orthorhombic Na$_{2}$HgPb intermetallic (Cmcm); r²SCAN+rVV10; mass density 6.75 g/cm³; E$_{compound}$ − E$_{competing}$ phases 27 meV/atom; cohesive energy 1.75 eV per atom; total DOS at the Fermi energy 0.25 per eV per atom
tetragonal yttrium platinum silicide (YPt$_{5}$Si) (P4/mmm); r²SCAN; rigidity modulus 77 GPa; E 204 GPa
orthorhombic cesium antimonide (CsSb) (P2$_{1}$2$_{1}$2$_{1}$); r²SCAN+rVV10; calculated smallest valence-to-conduction band separation at the same k-point 0.81 eV; vs lab value: band gap = 0.8 eV
cubic calcium silver oxide (Ca$_{3}$AgO$_{4}$) (Pm-3m), (110) surface plane; r²SCAN; WF 3.13 eV
orthorhombic Ba$_{3}$In$_{2}$Sn$_{2}$ intermetallic (Immm); r²SCAN; formation energy from the elements -0.75 eV per atom
monoclinic hafnium zirconium nitride (Hf$_{2}$ZrN) (C2/c), (30-1) surface plane; r²SCAN; WF 3.17 eV
tetragonal TaNi$_{3}$Ir$_{4}$ intermetallic (I4/mmm); r²SCAN; root-mean-square Fermi speed ⟨v_F²⟩^(1/2) 3.22 10⁵ m/s; plasma frequency along the a axis 4.80 eV; intraband plasma frequency for b-axis polarisation 4.80 eV; ω$_{p}$ (E ∥ c) 3.32 eV
triclinic yttrium scandium aluminum oxide (Y$_{8}$ScAl$_{7}$O$_{24}$) (P-1); r²SCAN0; formation energy from the elements -3.72 eV per atom
triclinic SbTe$_{2}$F$_{6}$ (P-1); r²SCAN+rVV10; magnetic moment per atom 0.00 μB per atom
calcite-type ScBO$_{3}$, (01-12) surface plane; r²SCAN; γ$_{surf}$ 1.13 J/m2
Sc4NiAl (F-43m), pair: Al Ni; a learned potential, in random cells that it relaxed and DFT didn't; ordering energy ΔE$_{ord}$ from a machine-learned interatomic potential, in cells optimised with that potential and not with DFT 37 meV/atom
orthorhombic LaP$_{3}$O$_{9}$ (C222$_{1}$); evGW0; calculated band gap 9.44 eV
Ge2AsTe6 (C2/c), (22-1) surface; RPBE (remark: relaxed again to a c axis 7% longer than its try's); adsorption energy of atomic hydrogen at the GGA-RPBE level 0.06 eV
rhombohedral Er$_{2}$SiI$_{2}$ (R-3m); HSE06+D3 (remark: 4f levels left out); calculated smallest valence-to-conduction band separation at the same k-point 0.78 eV; calculated band gap in the presence of spin-orbit coupling 0.20 eV
orthorhombic TaW intermetallic (Cmmm); r²SCAN; Wulff shape elongation 1.02; Wulff shape flatness 1.02; mean surface energy of the equilibrium morphology 3.11 J/m2; 5 nm particle formation energy 0.354 eV per atom; ECS sphericity 0.94
monoclinic Co$_{7}$SnB$_{16}$O$_{32}$ (C2); r²SCAN+U; largest local moment 2.64 μB; saturation magnetisation μ_0M_s 0.08 T; energy change from FM to the most stable non-FM ordering -4 meV per magnetic atom
half-Heusler ScPdSb, neutral Pd monovacancy (V$_{\mathrm{Pd}}$); r²SCAN; vacancy-induced change in total magnetic moment 0.00 μB
orthorhombic calcium rhodium silicide (CaRh$_{3}$Si$_{2}$) (Imma); r²SCAN; formation energy from the elements -0.99 eV per atom
tetragonal Be$_{2}$SnGeP$_{4}$ (I-4); a search for surface states (r²SCAN); calculated extent of unoccupied surface states into the band gap 0.56 eV; calculated extension of filled surface states into the gap from the valence band edge 0.00 eV; calculated energy range of the band gap covered by surface states 0.56 eV
KGd2CuS4 (Cmcm); r²SCAN; largest local moment 6.95 μB; saturation magnetisation μ_0M_s 0.00 T; energy change from FM to the most stable non-FM ordering -4 meV per magnetic atom
tetragonal WSi$_{2}$ (I4/mmm), interstitial P (P$_{\mathrm{i}}$); r²SCAN; volume occupied by a single inserted P atom 20.5 Å3; change in total magnetic moment of the cell on adding one P atom 0.00 μB
TlHoTe4 (P4/nbm), (001) surface; r²SCAN+rVV10 (remark: 4f levels left out); valence band maximum below the vacuum level 3.42 eV
hexagonal erbium rhodium boride (Er$_{2}$Rh$_{9}$B$_{6}$) (P6/mmm); r²SCAN (remark: 4f moments left out); magnetic moment per atom 0.00 μB per atom
La5Si3O13 (P63/m), (0001) surface; r²SCAN (remark: with the H2O split); H$_{2}$O adsorption energy at a metal or metalloid cation site -0.87 eV
Rb2Te5 (C2/m), start: r²SCAN; G₀W₀@r²SCAN; lowest direct QP gap from one-shot GW starting from r2SCAN 1.21 eV; minimum direct gap minus fundamental gap from G0W0 on top of r2SCAN 0.26 eV
tetragonal indium bismuth phosphide (In$_{2}$BiP) (I-42d); r²SCAN; mass density 6.20 g/cm³; E$_{compound}$ − E$_{competing}$ phases 41 meV/atom; cohesive energy 2.81 eV per atom; total DOS at the Fermi energy 0.00 per eV per atom
monoclinic Ba$_{5}$Sb$_{2}$O$_{2}$ (Cc); r²SCAN; calculated band gap 1.38 eV
orthorhombic strontium copper oxide (Sr$_{4}$Cu$_{2}$O$_{7}$) (Cmmm); derived from HSE06, and from the study of self-trapping (r²SCAN, with the carrier's self-interaction removed), with any spin-orbit correction; calculated band gap (including any spin-orbit correction) minus the self-trapped electron level depth 1.29 eV
orthorhombic magnesium tungsten oxide (Mg$_{2}$WO$_{5}$) (Cmcm); HSE; formation energy from the elements -2.48 eV per atom
geikielite (MgTiO$_{3}$) (R-3), (10-14) surface plane; r²SCAN+rVV10 (remark: about 1.6 eV less on a face of like energy); electron affinity (semilocal DFT) 3.62 eV; IE (semilocal DFT) 7.69 eV
tetragonal TmTi$_{2}$Pd$_{9}$ intermetallic (P4/mmm); r²SCAN; formation energy from the elements -0.77 eV per atom
monoclinic Sm<sub>2</sub>MgPdO<sub>6</sub> (P2<sub>1</sub>/c), Tm incorporated on the Pd sublattice; the study of a defect (r²SCAN, against HSE06's band edges, with one trapped carrier's self-interaction removed); E$_{f}$(defect) at E$_{F}$ = (E$_{V}$ + E$_{C}$)/2 for the most favorable chemical potentials 1.47 eV